Calculated properties

DFT-LDA predicts that the (11-20) surface of Al5P2As2Sb (space group R3m) (4.0 Å film) has an electron affinity of 3.8 eV. r2SCAN meta-GGA predicts that a (110) film of ScCuSe2 (ca. 11 Å thick, in the ordered crystal's own setting, outermost Se sites occupied by Te) has an electron affinity of 4.3 eV. DFT (PBEsol) gives a (100) slab of La3NOS2 (space group C2/m) (film thickness 7.8 Å) an electron affinity of 2.4 eV. TASK gives the (100) surface of In2Al3P2As3 (space group Imm2) (4.1 Å film) an electron affinity of 3.0 eV. DFT-LDA gives a sheet of Sb6SeTe8 an electron affinity of 4.7 eV. WC predicts that a (110) film of MgSbSe2Br (ca. 11 Å thick, in the ordered crystal's own setting, outermost Br sites occupied by Cl) has an electron affinity of 4.2 eV. DFT (PBEsol) predicts that a (001) slab of LaBiO4 (space group C2/c) (film thickness 4.1 Å) has an electron affinity of 4.7 eV. HSEsol gives a (001) slab of SnGe2 (space group Imma) (12.0 Å slab, dangling bonds saturated with H) (remark: doubtful: this k-mesh is coarse for a metal) an electron affinity of 3.9 eV. r2SCAN meta-GGA predicts that the (001) surface of GeTe (space group P4/m) (9.9 Å film) has an electron affinity of 4.3 eV. Experimentally, GeTe (R3m) has an electron affinity of 4.2 eV (2e+20 carriers per cm³, from Al-Al2O3-GeTe junction, tunnelling). HSE06 hybrid DFT gives a (110) slab of Tl5BiTe4 (space group C2/m) (film thickness 8.8 Å) an electron affinity of 3.3 eV. vdW-DF-cx predicts that a sheet of Na2H6PtO6 (space group P-3) (1-layer) has an electron affinity of 1.9 eV. HSE06 hybrid DFT predicts that a (100) slab of PbFCl-type NdSF (film thickness 5.8 Å) has an electron affinity of 3.3 eV. HSE06 hybrid DFT predicts that a (001) slab of Sn3Se4 (space group C2/m) (film thickness 6.2 Å) has an electron affinity of 3.8 eV. r2SCAN+D3(BJ) gives a sheet of As2O3 (arsenic(III) oxide) (space group P21) (1-layer) an electron affinity of 2.1 eV. rev-vdW-DF2 gives a sheet of ordered W0.5Mo0.5S0.5Se1.5 (space group P21/m) (1-layer) (remark: doubtful) an electron affinity of 4.1 eV. r2SCAN meta-GGA gives a (110) slab of Y2NiF8 (space group C2/m) (film thickness 5.5 Å) an electron affinity of 2.3 eV.